Computed values

Si(100) 2×1 with both atoms of every dimer bearing one F, etch step F2(g) → F (on a further Si and a further Si) + F (on a further Si), with the surface's Si-Si parted (the first reaction of F2 near the Ge-Si back bond of (*Si)GeF3; once the site has reacted with 2 F2; Ge in place of the reacting Si atom), 1.18 nm^2 surface supercell by RPBE//r2SCAN+rVV10 (remark: r2SCAN+rVV10 missed its lab check on barriers; another bond may react more easily; the saddle may be that of another motion) => E(TS) − E(adsorbed state) 0.18 eV, saddle-point energy relative to the separated reactants 0.32 eV, E<sub>a</sub>,rev 4.99 eV, overall activation energy, taken as the largest climb from any state to a later one 0.32 eV
reaction TaCl5* + AlCl3* → AlCl4* + TaCl4* on the Al-terminated Al3Ta(110) surface by harmonic transition-state theory on optB88-vdW//rev-vdW-DF2 (remark: the same calculation in rev-vdW-DF2 missed its lab check on barriers; close to its periodic image, so may depend on the cell's size; the barrier may be too low, as DFT didn't follow the whole path) => base-10 logarithm of the per-site forward rate constant in s⁻¹ at 200 °C and unit coverages 5.2, base-10 logarithm of the per-site forward rate constant in s⁻¹ at 300 °C and unit coverages 6.4, base-10 logarithm of the per-site forward rate constant in s⁻¹ at 400 °C and unit coverages 7.3
4H-SiC, (C<sub>Si</sub> + H<sub>i</sub>) complex, 4H polytype, charge -1, on the Si site with 4 C at 1.88 to 1.89 Å, atom: C with 3 Si at 1.78 Å, 1.6 Å from the defect by r2SCAN ΔSCF (remark: such values missed their lab check) => C 1s XPS chemical shift vs. the equivalent site in the defect-free crystal -2.21 eV, C 1s core-level binding energy shift relative to the average over C sites in the perfect crystal -2.24 eV, C 1s BE shift due to initial-state effects, relative to the same lattice site in the pristine bulk -1.99 eV, final-state term of the C 1s CLS (referenced to the equivalent site in the defect-free bulk) -0.22 eV
a shorted capacitor of polar (Pca21) Hf0.5Zr0.5O2 (001) between W(110) electrodes, 8 cation planes thick, ordered alloy, bcc W strained to fit the film, abrupt single-domain model, polarization counted from cubic fluorite, with 1/6 O removed for each outermost cation at its top interface, at the bottom electrode by RPBE on r2SCAN+rVV10 geometries (remark: the same calculation in r2SCAN+rVV10 missed its lab check; includes any change in the interface's bonding) => change in electron Schottky barrier height on polarization reversal (P away from minus toward the electrode) -0.27 eV
surface reaction SiH<sub>4</sub>(ads) + Cl(ads) → SiH<sub>3</sub>(ads) + HCl(ads) on Si-terminated IrSi(011) (lattice parameters b < a < c) by harmonic transition-state theory on r2SCAN+rVV10//rev-vdW-DF2 (remark: the same calculation in rev-vdW-DF2 missed its lab check on barriers) => base-10 logarithm of the per-site forward rate constant in s⁻¹ at 200 °C and unit coverages -1.3, base-10 logarithm of the per-site forward rate constant in s⁻¹ at 300 °C and unit coverages 1.0, base-10 logarithm of the per-site forward rate constant in s⁻¹ at 400 °C and unit coverages 2.6, common logarithm of the rate constant of the back reaction in s⁻¹ per site, at 300 °C and unit coverages -0.3
LiPd2Tl (I4/mmm), r2SCAN structure by r2SCAN + SOC => average carrier speed at the Fermi level 10.4 ×10⁵ m/s
gaseous Ga(acac)2⁻, singlet, rearranged, anion of: bis(acetylacetonato)gallium by r2SCAN-D4//ωB97X-D3(BJ) => electronic energy of the triplet state with respect to the singlet state 0.54 eV
adlayer of MoCp on Mo(321), cell cross-section 1.67 nm^2 by RPBE//rev-vdW-DF2 (remark: not checked against measurements; a forced packing, past saturation) => average formation energy per adsorbate at a coverage of 4.8 nm⁻², relative to bulk Mo and gas-phase CH<sub>4</sub> and H<sub>2</sub> 6.78 eV
niobium silicide NbSi<sub>2</sub> (P6<sub>2</sub>22) by r²SCAN (remark: not checked against measurements) => bulk ballistic G/A along [2-1-10] (T = 300 K) 0.358 ×10¹⁵ S/m²
gas-phase ligand exchange Pt(CH3)3Cp + AlH3 → PtH(CH3)2Cp + AlH2(CH3) by PW6B95-D3(BJ)//ωB97X-D3(BJ) (remark: not checked against measurements) => H(TS) − ΣH(isolated starting reactants) at 298 K for step 2 of 2 on the singlet path -28.1 kJ/mol
monoclinic ZrO<sub>2</sub> (P2<sub>1</sub>/c), point defect Re<sub>Zr</sub>, net magnetization 2 μB (q = -1), 1 μB (q = -2), metastable geometry for q = -1 by HISS (remark: one charge is never the lowest (negative U); the spin is unsure; a lower electronic state was found; the host also self-traps holes; such values missed their lab check) => emission linewidth at 0 K for hole capture by the -2 charge state 0.46 eV
gaseous P(NH2)⁺, cation of: amidophosphorus by ωB97M-V//ωB97X-D3(BJ) => 2S+1 (ground state) 2
2H-WS<sub>2</sub>, point defect B<sub>S</sub> by DD-RSH-CAM => highest stable charge state 0.00 e, lower limit of the stable charge states -1 e
amorphous TiO2 with 4.1 OH per nm², reaction O-H* + Ru(tmm)(CO)3 → O-Ru(CO)3(tmm·H)* (Ru(tmm)(CO)3 = tricarbonyl(trimethylenemethane)ruthenium) at a full inhibitor layer of bis(dimethylamino)dimethylsilane (bound by SiMe2(NMe2)2 + H* → SiC4H12N* + C2H7N; 2.0 per nm²), 1.46 nm² cell by r2SCAN+rVV10 (remark: not checked against measurements; an unconfirmed saddle; one patch of a glass that a learned potential made) => ΔE‡ relative to the separated reactants 0.91 eV, surface reaction barrier starting from the adsorbed state 1.53 eV, shift of the transition-state energy by the inhibitor, inhibited less uninhibited surface, each at its best site 0.62 eV
the gas-phase reaction BF → B + F by PBE0-D3(BJ) => interatomic distance from boron to the fluorine atom of the leaving ligand in the reactant 1.263 angstrom, sum of Wiberg-Mayer bond orders to the leaving ligand 1.27, relaxed force constant (1/compliance constant) of the scissile bond 820 N/m, Bader fragment charge of the leaving ligand before dissociation -0.90 e, unrelaxed electronic dissociation energy 749 kJ/mol
dissociative attachment process e + FeH(CO)<sub>3</sub> → H⁻ + Fe(CO)<sub>3</sub> in the gas phase by r2SCAN-D4//ωB97X-D3(BJ) (remark: not checked against measurements) => 0 K thermochemical limit for the reaction 1.92 eV
loss of one Cl atom from adsorbed SiCl<sub>2</sub>I<sub>2</sub> to the surface, forming SiClI<sub>2</sub>* and Cl*, on Si-terminated NiSi<sub>2</sub>(111) by rev-vdW-DF2 (remark: not checked against measurements) => energy of reaction with all species adsorbed separately -1.17 eV
Cl–H bond cleavage in adsorbed HCl, leaving Cl* and H*, on RhAl(110) with mixed Al/Rh termination by harmonic transition-state theory on rev-vdW-DF2 (remark: this method missed its lab check on barriers) => lg(k<sub>fwd</sub>/s⁻¹) at 200 °C 12.1, lg(k<sub>fwd</sub>/s⁻¹) at 300 °C 12.1, lg(k<sub>fwd</sub>/s⁻¹) at 400 °C 12.1, common logarithm of the rate constant of the back reaction in s⁻¹ per site, at 300 °C and unit coverages 0.3, common logarithm of the reaction probability per molecule striking the surface from the gas at 300 °C -0.1
non-crystalline Ta<sub>30</sub>Ti<sub>45</sub>N<sub>25</sub>, quenched from the melt, no thermal motion by LDA + Kubo-Greenwood on PBEsol geometries (remark: the same calculation in r2SCAN missed its lab check on glasses; one sample is partly crystalline; a learned potential made the glass) => residual resistivity 180 μΩ-cm
glassy HfSiO<sub>4</sub>, reaction Si-O + H2O → Si-OH + H-O of one molecule with one Si-O bond, averaged over 3 representative bonds by PBE0-D3(BJ) on r2SCAN+rVV10 geometries (remark: barely checked against measurements; a learned potential made the glass; probably about 0.2 eV too low, to judge by coupled cluster on molecules; the search is unsure in glasses with a metal; at some sites the attacked bond doesn't fully break) => transition state energy E<sub>TS</sub> (referenced to the free gas and pristine glass) 1.45 eV
one F atom replacing one O atom in a-InGaZnO<sub>4</sub> cooled at a rate of 270 K ps⁻¹, at an O site with original Ga–O bonds of 1.90 and 2.04 Å and In–O bonds of 2.12 and 2.30 Å by HSE06 (remark: a learned potential made the glass; not checked against measurements; one site in one model) => trap depth E<sub>c</sub> − E<sub>t</sub> (+/-) -0.92 eV
pristine NiSi(010) in the Pnma setting, where b is the smallest lattice parameter, reaction [C4H9S]* + HfCl4 → Cl* + [C4H9S]HfCl3* at a full inhibitor layer of butanethiol (bound by BuSH → C4H9S* + H*; 4.4 per nm²), simulation cell cross-section 1.13 nm² by rev-vdW-DF2//r2SCAN+rVV10 (remark: not checked against measurements; the slab has a lower form) => ΔE‡ relative to the separated reactants 0.18 eV, surface reaction barrier starting from the adsorbed state 0.73 eV
EtSH adsorbed on amorphous SiO2 with 4.1 Si-CH3 per nm², non-dissociative adsorption, θ = 0.69 nm⁻² by r2SCAN+rVV10 in VASP (remark: not checked against measurements; one small patch, and a learned potential made the glass) => adsorption energy, defined as E(adsorbate/surface) − E(surface) − E(free adsorbate) -0.52 eV
amorphous HfO<sub>2</sub> surface bearing 6.7 OH groups per nm², reaction O-H* + Hf(NEtMe)4 → O-Hf(NEtMe)3* + HNEtMe (Hf(NEtMe)4 = tetrakis(ethylmethylamido)hafnium) at a full inhibitor layer of trimethoxy(propyl)silane (bound by Si(nPr)(OMe)3 + H* → SiC5H13O2* + CH4O; 2.5 per nm²), 1.19 nm² supercell, gas pressure 10 Pa by transition-state theory on ωB97M-V//r2SCAN+rVV10 (remark: not checked against measurements; from a constrained structure, not a true saddle; one patch of a glass that a learned potential made; the final products' energy is unknown; with estimated vibrations) => log10 of the net rate per site in s⁻¹ at 150 °C, for this reaction in the absence of competing ones -39.4, log10 of the net rate per site in s⁻¹ at 250 °C, for this reaction in the absence of competing ones -33.2, log10 of the net rate per site in s⁻¹ at 350 °C, for this reaction in the absence of competing ones -29.0